According to ωB97M-V/SMD//B3LYP-D4, Si–F bond scission via acid hydrolysis with H3O⁺(aq) in the post-halogen-etch silicon model cluster Si(SiH3)3–F (associative pathway, 4 additional explicit waters, etchant concentration 1 mol/L) (remark: this method missed its lab check; probably too high, as the hydronium must stay beside the bond) has an electronic energy of the pre-reaction complex with respect to the separated reactants of -32.8 kJ/mol, an electronic energy of the intermediate adduct with respect to the isolated reactants of 2.0 kJ/mol, an E_elec(TS2, Si–F breaking and H transfer) − E_elec(separated reactants) of 16.8 kJ/mol and a ΔE_elec of the product complex vs. separated reactants of -6.2 kJ/mol.

At the ωB97M-V/SMD//B3LYP-D4 level, the second transition state in the aqueous cleavage of the Si-O bond of Si(OSiH3)3-OSiH3 (a cluster model of SiO2) by OH⁻ with N(CH3)4⁺ (3 further explicit waters, etchant at 1 mol/L, its parts already together, associative path; at this point: Si-O breaks) shows a Si-O WBO (bond to leaving group) of 0.18, a central Si atomic charge (IAO) of 1.88 e and an intrinsic atomic orbital (IAO) charge of the departing oxygen of -1.04 e.

At the r2SCAN meta-GGA level, Cu_Ti in rutile TiO2 (total magnetic moment 2 μB for q = -1 and 1 μB for q = -2) (remark: depends on the cell's size; the host also self-traps holes; such barriers missed their lab check, and real ones can be far lower) shows a nonradiative hole capture barrier in the Marcus approximation, charge state -2 before capture of 0.00 eV.

According to PBEsol (partly with r2SCAN force constants) + T-matrix and Boltzmann transport, interstitial Mg in rutile GeO2 [P42/mnm] (charge +2, no free-carrier scattering, 1e20 defects/cm³) (remark: the same calculation in r2SCAN missed its lab check on dopants that give free carriers; the defect's scattering is probably a little low) has a lattice thermal conductivity perpendicular to the c axis at 300 K of 22.7 W m⁻¹ K⁻¹ and a κL ∥ c at 300 K of 43.2 W m⁻¹ K⁻¹.

According to HSE06-D3(BJ) on r2SCAN+rVV10 geometries, a parallel bilayer of CdI2-type ZnBr2 on ZrS2 midway between AbC AbC and AbC BcA stacking (stacking notation starts at the bottom, capitals mark anions, common in-plane lattice imposed on the layers) (remark: not checked against measurements; sensitive to the layer spacing, which this method didn't relax) has a relative stacking energy (AbC AbC taken as zero) of 22.51 meV per unit cell.

At the r2SCAN meta-GGA level, an O atom (neighbours In at 2.03 Å (which has 5 O), In at 2.07 Å (6 O), In at 2.14 Å (6 O); 3.11 Å from the defect) at an O vacancy with one H 4.2 Å away (charge +1; as H on metal; the missing O was bonded to 3 In and 1 Zn; the metals nearest to the vacant site are In at 2.0 Å, In at 2.3 Å, In at 2.5 Å, Zn at 2.6 Å and Zn at 2.6 Å) in In-Zn-O in the amorphous phase (In:Zn at. ratio 1:1) (remark: such values missed their lab check; a learned potential made the glass) shows a ¹⁷O quadrupole coupling constant (C_Q) of 5.33 MHz and a quadrupolar asymmetry parameter ηQ of 0.55.

According to PBEsol on HSE06 geometries, Ag_Ti in antiferrodistortive SrTiO3 (charge -1, spin 1, about C1 symmetry, nucleus: Ti with 6 O at 1.88 to 2.04 Å, 3.94 Å from the atom with the most spin) (remark: not checked against measurements; some of the distortion may be the host's own) has a ⁴⁷Ti quadrupolar coupling constant of -17.9 MHz.

According to HSE06 on r2SCAN geometries, a Ga atom (bonded to 4 O; 3.68 Å from the defect) at interstitial H (charge -1; as H on metal; nearest metals Ga at 1.5 Å, Ga at 2.2 Å, Ga at 2.7 Å, Ga at 2.8 Å and Ga at 2.9 Å) in amorphous Ga2O3 (remark: such values missed their lab check; a learned potential made the glass; usually not the lowest form at this charge) has a quadrupole interaction constant C_Q of the ⁷¹Ga nucleus of -18.5 MHz.